Relaxed structures from a DFT study of Cd on In's site at the In core of the 90° Shockley partial in InP (F-43m)

They can include metastable forms and reference structures, such as a clean host or a free molecule. Learned potentials proposed many of the starting structures, and made any amorphous part.

The defect in the dipole's cell (CdIn287P288, net moment 1 μB), relaxed in r2SCAN:
576
Lattice="20.4103 -20.5032 0.021 22.9027 20.5032 -0.0398 0 0 16.707" pbc="T T T"
P 16.283 -14.09 0.014
In 18.702 -13.239 0.01
P 11.415 -10.673 0.025
P 18.674 -10.676 0.009
In 21.088 -9.824 0.004
P 21.133 -7.263 0.005
P 28.303 -7.256 -0.002
In 8.951 -6.394 0.019
In 23.541 -6.395 -0.001
In 30.704 -6.42 0.015
P 30.784 -3.858 -0.006
P 37.694 -3.915 -0.003
P 8.861 -3.835 0.017
In 3.98 -2.985 0.01
In 18.919 -2.984 -0.002
P 3.624 -0.436 0.029
In 1.186 0.432 0.004
P 36.889 2.938 0.003
P 22.063 2.993 -0.013
P 15.016 3.117 0.004
In 17.393 3.917 0.006
In 39.302 3.852 -0.018
In 10.289 3.951 0.003
P 24.595 6.422 -0.009
P 31.883 6.354 0.031
P 17.446 6.457 0.007
In 34.307 7.245 -0.003
In 12.665 7.279 -0.01
In 19.838 7.297 -0.003
In 27.019 7.263 -0.005
P 12.652 9.813 -0.013
P 19.842 9.846 0.002
P 27.05 9.825 -0.007
In 15.047 10.649 0.029
In 22.24 10.699 -0.008
In 29.471 10.675 0.004
P 29.438 13.24 -0.015
P 22.188 13.254 -0.009
In 17.394 14.045 -0.006
In 24.593 14.105 -0.017
P 24.471 16.662 -0.028
In 19.643 17.501 -0.024
In 8.174 0.476 0.057
In 31.875 3.771 0.091
P 15.007 13.192 0.076
In 14.544 0.608 0.221
In 33.192 -3.077 0.258
P 33.938 -0.608 0.868
In 12.078 0.608 1.552
P 35.996 -0.618 1.756
In 12.673 -6.322 2.043
P 12.763 -3.739 1.956
P 30.021 -0.494 1.97
In 25.37 0.447 1.979
In 9.059 7.309 2.048
P 22.871 20.064 2.029
P 17.637 -17.505 2.1
In 20.046 -16.65 2.096
P 19.916 -14.095 2.095
P 27.082 -14.041 2.072
In 15.028 -13.272 2.103
In 22.321 -13.243 2.089
P 15.033 -10.689 2.098
P 22.284 -10.685 2.089
P 29.447 -10.66 2.082
In 31.859 -9.884 2.09
In 10.214 -9.779 2.12
In 17.46 -9.826 2.098
In 24.68 -9.814 2.089
P 31.843 -7.351 2.087
P 17.51 -7.256 2.102
P 24.714 -7.26 2.086
P 10.232 -7.191 2.106
In 19.937 -6.404 2.094
In 27.115 -6.415 2.08
P 27.216 -3.858 2.065
P 5.232 -3.822 2.111
P 20.085 -3.842 2.098
In 36.512 -3.128 2.102
In 22.511 -2.965 2.076
In 29.615 -3.034 2.073
In 7.652 -2.925 2.137
In 15.284 -2.932 2.069
P 15.902 -0.44 2.128
P 22.922 -0.423 2.052
In 4.8 0.433 2.131
In 18.276 0.434 2.112
In 40.864 0.447 2.053
P 4.399 2.977 2.075
P 18.512 2.989 2.091
P 25.702 2.993 2.055
P 11.441 3.051 2.052
In 35.546 3.71 2.083
In 28.163 3.818 2.06
In 6.746 3.921 2.051
In 20.905 3.864 2.086
In 13.802 3.963 2.067
P 35.508 6.312 2.073
P 21.005 6.42 2.087
P 28.241 6.388 2.075
P 13.848 6.491 2.091
In 30.676 7.231 2.123
In 16.255 7.281 2.097
In 23.408 7.284 2.084
P 16.248 9.822 2.112
P 23.437 9.842 2.084
P 30.703 9.814 2.092
In 18.638 10.679 2.094
In 25.848 10.696 2.082
P 18.583 13.229 2.096
P 25.814 13.257 2.076
In 20.971 14.095 2.08
In 28.23 14.119 2.08
P 20.84 16.649 2.068
In 23.227 17.515 2.054
In 34.225 -6.529 2.212
P 7.253 -0.381 2.242
P 33.03 2.88 2.231
P 34.162 -3.996 2.383
In 32.334 0.407 2.596
P 12.348 -0.44 3.894
In 28.813 0.424 4.014
In 37.072 0.418 4.033
P 30.629 -4.069 4.145
In 11.635 -2.903 4.104
P 26.421 -0.437 4.12
P 39.564 -0.434 4.065
P 14.933 2.978 4.133
P 7.882 3.116 4.145
In 39.289 3.834 4.139
In 10.265 3.963 4.138
P 10.259 6.498 4.129
P 24.436 16.647 4.147
In 19.627 17.53 4.143
P 21.23 -17.52 4.188
In 23.624 -16.659 4.185
P 16.275 -14.105 4.187
P 23.505 -14.105 4.181
In 18.695 -13.25 4.182
In 25.893 -13.239 4.178
P 11.421 -10.692 4.197
P 18.672 -10.687 4.182
P 25.848 -10.69 4.177
In 28.242 -9.858 4.173
In 13.833 -9.78 4.181
In 21.086 -9.833 4.178
P 21.13 -7.272 4.178
P 28.239 -7.321 4.172
P 13.86 -7.193 4.164
In 30.654 -6.588 4.18
In 16.308 -6.37 4.19
In 23.535 -6.4 4.172
In 9.028 -6.254 4.194
P 37.687 -3.887 4.214
P 16.426 -3.803 4.201
P 23.669 -3.843 4.164
P 9.066 -3.644 4.194
In 3.935 -2.995 4.184
In 18.894 -2.966 4.184
In 26.076 -2.984 4.151
P 3.532 -0.453 4.152
P 19.346 -0.432 4.243
In 1.126 0.431 4.153
In 14.736 0.408 4.218
In 21.78 0.44 4.177
P 29.351 2.942 4.17
P 22.086 2.99 4.167
P 36.851 2.967 4.156
In 17.321 3.844 4.17
In 24.507 3.856 4.152
P 31.876 6.348 4.233
P 17.411 6.4 4.183
P 24.616 6.418 4.163
In 34.31 7.222 4.169
In 12.657 7.305 4.177
In 19.806 7.263 4.175
In 27.038 7.274 4.162
P 12.642 9.838 4.174
P 19.824 9.817 4.18
P 27.079 9.844 4.164
In 15.052 10.628 4.208
In 22.222 10.683 4.172
In 29.502 10.721 4.174
P 22.17 13.239 4.169
P 29.509 13.304 4.16
In 17.387 14.063 4.19
In 24.572 14.092 4.16
In 31.85 3.768 4.315
P 15.023 13.161 4.256
In 8.374 0.601 4.353
In 32.918 -3.122 4.457
P 32.222 -0.635 5.047
In 10.846 0.6 5.647
P 30.157 -0.645 5.914
In 29.565 -3.138 6.219
P 36.095 -0.477 6.18
P 6.983 -0.443 6.236
In 40.79 0.43 6.17
In 25.339 0.457 6.244
P 11.441 3.043 6.184
In 28.131 3.845 6.237
In 13.828 3.871 6.229
P 13.839 6.423 6.244
In 9.058 7.295 6.224
P 25.8 13.235 6.244
In 28.213 14.092 6.24
P 20.821 16.657 6.236
In 23.209 17.52 6.23
P 22.827 20.069 6.185
P 17.6 -17.517 6.274
In 20.015 -16.663 6.274
P 19.9 -14.105 6.275
P 27.08 -14.06 6.275
In 22.306 -13.253 6.272
In 15.068 -13.231 6.28
P 15.049 -10.659 6.268
P 22.272 -10.694 6.271
P 29.445 -10.669 6.261
In 31.85 -9.867 6.286
In 10.217 -9.787 6.283
In 17.475 -9.819 6.271
In 24.668 -9.827 6.264
P 17.522 -7.256 6.266
P 24.694 -7.275 6.263
P 31.837 -7.334 6.292
P 10.231 -7.198 6.275
In 19.946 -6.406 6.267
In 27.097 -6.449 6.264
In 12.666 -6.312 6.273
P 5.2 -3.857 6.258
P 27.168 -3.898 6.25
P 20.092 -3.848 6.264
P 12.736 -3.724 6.283
In 22.517 -2.975 6.259
In 36.48 -3.018 6.287
In 7.606 -2.932 6.25
In 15.239 -2.919 6.311
P 22.925 -0.435 6.27
In 4.618 0.422 6.269
In 18.116 0.436 6.321
P 4.383 2.98 6.256
P 18.486 2.98 6.261
P 25.684 3 6.252
In 20.893 3.846 6.251
In 35.635 3.826 6.289
In 6.748 3.897 6.256
P 20.999 6.405 6.259
P 28.232 6.407 6.258
P 35.556 6.393 6.259
In 16.234 7.261 6.272
In 23.405 7.267 6.25
In 30.666 7.253 6.303
P 16.239 9.806 6.296
P 23.431 9.826 6.255
P 30.7 9.828 6.268
In 18.63 10.668 6.268
In 25.844 10.676 6.251
P 18.579 13.217 6.273
In 20.961 14.101 6.252
In 34.229 -6.516 6.356
P 15.655 -0.382 6.442
P 33.208 2.942 6.401
P 34.168 -3.984 6.459
In 33.747 0.443 6.788
P 10.551 -0.44 8.01
In 29.13 0.424 8.166
In 25.889 -13.204 8.35
P 13.883 -7.223 8.346
P 30.729 -3.901 8.344
P 8.852 -3.836 8.344
P 23.682 -3.837 8.349
In 26.092 -2.96 8.337
In 11.259 -2.907 8.264
P 26.629 -0.434 8.251
P 39.729 -0.443 8.31
In 1.086 0.425 8.338
In 8.158 0.411 8.298
In 21.739 0.441 8.343
In 37.306 0.372 8.276
P 7.936 2.984 8.312
P 22.062 2.988 8.348
P 29.395 2.968 8.3
P 15.004 3.104 8.34
In 39.285 3.84 8.34
In 10.278 3.926 8.255
In 24.485 3.86 8.339
P 24.595 6.415 8.346
P 10.254 6.463 8.303
In 12.657 7.269 8.324
In 19.831 7.29 8.348
In 27.02 7.255 8.35
P 12.648 9.805 8.337
P 27.05 9.817 8.346
In 22.232 10.693 8.342
P 22.174 13.247 8.338
P 29.437 13.232 8.336
In 24.578 14.095 8.33
P 24.445 16.65 8.314
In 19.619 17.507 8.333
P 21.224 -17.522 8.362
In 23.621 -16.663 8.367
P 16.279 -14.098 8.372
P 23.51 -14.104 8.359
In 18.697 -13.244 8.369
P 11.417 -10.681 8.378
P 18.671 -10.68 8.364
P 25.863 -10.658 8.353
In 13.837 -9.801 8.364
In 21.085 -9.827 8.361
In 28.267 -9.828 8.352
P 21.13 -7.265 8.36
P 28.281 -7.28 8.354
In 8.948 -6.39 8.36
In 16.326 -6.399 8.36
In 23.538 -6.398 8.355
In 30.68 -6.45 8.37
P 37.667 -3.894 8.37
P 16.469 -3.842 8.361
In 3.951 -3 8.351
In 18.917 -2.987 8.361
P 3.499 -0.463 8.363
P 19.323 -0.448 8.376
P 36.877 2.93 8.357
In 17.381 3.907 8.35
P 17.439 6.448 8.359
P 31.884 6.351 8.388
In 34.312 7.234 8.355
P 19.835 9.838 8.356
In 15.041 10.649 8.382
In 29.471 10.668 8.358
P 14.997 13.191 8.434
In 17.376 14.065 8.356
In 31.88 3.767 8.452
In 33.109 -3.059 8.583
In 14.542 0.596 8.567
P 33.822 -0.646 9.118
In 12.012 0.659 9.763
P 35.965 -0.531 10.242
P 12.721 -3.689 10.314
In 25.38 0.442 10.338
P 11.447 3.089 10.338
P 27.087 -14.06 10.422
In 22.319 -13.247 10.449
P 22.283 -10.689 10.445
P 29.452 -10.68 10.436
In 31.86 -9.883 10.44
In 24.678 -9.82 10.443
P 31.846 -7.351 10.439
P 24.71 -7.267 10.441
In 27.11 -6.422 10.437
In 12.657 -6.286 10.399
P 27.208 -3.867 10.426
In 22.515 -2.968 10.435
In 29.605 -3.04 10.432
In 15.257 -2.945 10.428
P 7.162 -0.461 10.424
P 29.998 -0.5 10.353
P 22.93 -0.427 10.415
In 4.736 0.401 10.41
In 40.869 0.437 10.416
P 4.417 2.962 10.42
P 18.489 2.982 10.445
P 25.705 2.989 10.412
In 28.167 3.812 10.416
In 6.778 3.897 10.388
In 20.889 3.854 10.44
In 13.809 3.982 10.393
P 35.51 6.3 10.432
P 20.995 6.41 10.439
P 28.242 6.382 10.43
P 13.848 6.505 10.434
In 9.069 7.283 10.396
In 16.255 7.287 10.446
In 23.399 7.275 10.435
P 23.427 9.832 10.434
P 30.704 9.809 10.447
In 18.636 10.683 10.445
In 25.839 10.683 10.432
P 18.58 13.232 10.444
P 25.797 13.241 10.423
In 20.968 14.094 10.43
In 28.211 14.094 10.426
P 20.838 16.645 10.413
In 23.223 17.51 10.404
P 22.874 20.059 10.406
P 17.629 -17.513 10.457
In 20.036 -16.657 10.456
P 19.916 -14.099 10.452
In 15.026 -13.277 10.461
P 15.033 -10.691 10.453
In 10.214 -9.779 10.468
In 17.459 -9.829 10.454
P 17.511 -7.26 10.46
P 10.227 -7.19 10.45
In 19.938 -6.408 10.451
P 5.198 -3.854 10.451
P 20.089 -3.846 10.456
In 7.616 -2.973 10.451
In 36.503 -3.022 10.467
P 15.827 -0.445 10.523
In 18.222 0.429 10.49
In 35.563 3.69 10.458
In 30.68 7.225 10.482
P 16.246 9.827 10.465
In 34.222 -6.493 10.564
P 33.04 2.863 10.586
P 34.16 -3.964 10.703
In 32.339 0.38 10.91
P 12.05 -0.346 12.268
In 37.217 0.414 12.34
In 28.811 0.427 12.39
In 10.32 3.94 12.44
P 21.247 -17.523 12.54
In 23.647 -16.673 12.533
P 16.286 -14.1 12.542
P 23.516 -14.116 12.534
In 18.702 -13.247 12.538
In 25.901 -13.242 12.523
P 11.418 -10.689 12.549
P 18.678 -10.685 12.536
P 25.854 -10.693 12.528
In 28.251 -9.864 12.523
In 13.829 -9.775 12.529
In 21.09 -9.832 12.533
P 21.135 -7.273 12.533
P 28.246 -7.325 12.525
P 13.854 -7.184 12.509
In 30.659 -6.581 12.53
In 16.306 -6.372 12.544
In 23.538 -6.401 12.527
In 9.016 -6.276 12.539
P 30.641 -4.063 12.502
P 37.707 -3.875 12.544
P 23.675 -3.846 12.522
P 9.027 -3.672 12.528
In 3.942 -2.999 12.533
In 18.889 -2.97 12.537
In 26.082 -2.985 12.513
In 11.563 -2.885 12.465
P 3.59 -0.449 12.523
P 26.424 -0.439 12.484
P 39.692 -0.434 12.489
In 1.172 0.429 12.516
In 21.768 0.438 12.528
Cd 7.893 0.66 12.513
P 29.355 2.944 12.53
P 14.895 2.99 12.483
P 22.077 2.988 12.519
P 36.877 2.967 12.533
P 7.947 3.141 12.499
In 17.303 3.838 12.523
In 39.297 3.84 12.503
In 24.5 3.854 12.503
P 17.401 6.396 12.535
P 24.61 6.416 12.515
P 10.276 6.479 12.488
In 34.312 7.223 12.519
In 12.664 7.316 12.522
In 19.8 7.258 12.526
In 27.033 7.271 12.513
P 12.646 9.848 12.527
P 19.823 9.813 12.528
P 27.073 9.84 12.516
In 22.22 10.68 12.523
In 29.496 10.712 12.526
P 22.172 13.236 12.518
P 29.496 13.293 12.509
In 17.392 14.08 12.536
In 24.574 14.09 12.511
P 24.442 16.646 12.497
In 19.657 17.531 12.504
P 16.42 -3.806 12.553
P 19.33 -0.435 12.597
In 14.58 0.429 12.554
P 31.881 6.335 12.591
In 15.054 10.644 12.559
P 15.025 13.178 12.603
In 31.863 3.748 12.669
In 32.936 -3.113 12.791
P 32.26 -0.625 13.428
P 30.186 -0.629 14.278
In 11.329 0.65 14.449
P 36.178 -0.475 14.489
P 17.625 -17.512 14.635
In 20.038 -16.658 14.628
P 19.913 -14.1 14.628
P 27.09 -14.044 14.628
In 22.319 -13.251 14.622
In 15.072 -13.226 14.627
P 15.05 -10.656 14.614
P 22.28 -10.691 14.623
P 29.456 -10.668 14.614
In 31.858 -9.856 14.641
In 10.215 -9.783 14.636
In 17.476 -9.818 14.622
In 24.675 -9.822 14.614
P 17.524 -7.256 14.617
P 24.705 -7.27 14.617
P 31.848 -7.32 14.644
P 10.224 -7.193 14.629
In 19.948 -6.407 14.619
In 27.108 -6.441 14.615
In 12.661 -6.314 14.618
P 20.094 -3.85 14.613
P 27.192 -3.89 14.609
P 5.213 -3.847 14.615
P 12.726 -3.718 14.615
In 29.591 -3.119 14.575
In 7.631 -2.961 14.614
In 22.517 -2.976 14.611
In 36.518 -3.02 14.621
P 7.184 -0.441 14.641
P 22.925 -0.436 14.614
In 4.754 0.41 14.618
In 40.904 0.442 14.553
In 25.333 0.462 14.594
P 4.426 2.969 14.602
P 18.472 2.981 14.613
P 25.683 3.004 14.602
P 11.447 3.141 14.586
In 20.884 3.846 14.601
In 35.656 3.843 14.635
In 6.78 3.917 14.6
In 13.877 3.919 14.606
In 28.128 3.853 14.587
P 20.995 6.406 14.611
P 28.23 6.413 14.611
P 35.558 6.406 14.616
P 13.843 6.457 14.603
In 9.073 7.292 14.579
In 16.246 7.275 14.627
In 23.402 7.269 14.602
P 16.244 9.817 14.646
P 23.431 9.829 14.608
P 30.698 9.828 14.621
In 18.638 10.67 14.617
In 25.844 10.68 14.604
P 18.592 13.218 14.614
P 25.804 13.242 14.597
In 20.976 14.097 14.608
In 28.218 14.098 14.593
P 20.85 16.65 14.595
In 23.237 17.518 14.591
P 22.923 20.071 14.574
In 34.241 -6.502 14.708
In 15.234 -2.914 14.658
In 18.075 0.439 14.657
In 30.666 7.252 14.652
P 34.196 -3.962 14.805
P 15.589 -0.363 14.757
P 33.232 2.934 14.769
In 33.876 0.451 15.121
P 10.549 -0.492 16.542
In 29.115 0.435 16.509
In 37.372 0.402 16.542
In 11.29 -2.985 16.641
P 26.62 -0.428 16.601
P 21.248 -17.52 16.715
In 23.642 -16.661 16.705
P 23.522 -14.101 16.709
In 25.895 -13.187 16.702
P 25.874 -10.641 16.704
In 13.839 -9.806 16.709
In 28.278 -9.808 16.699
P 13.887 -7.232 16.684
In 16.327 -6.397 16.707
P 16.471 -3.839 16.7
P 23.685 -3.835 16.7
In 26.094 -2.956 16.685
P 19.329 -0.446 16.69
P 39.767 -0.447 16.652
In 21.74 0.446 16.678
P 7.939 3.028 16.688
P 29.39 2.976 16.65
In 24.484 3.867 16.688
P 10.26 6.481 16.673
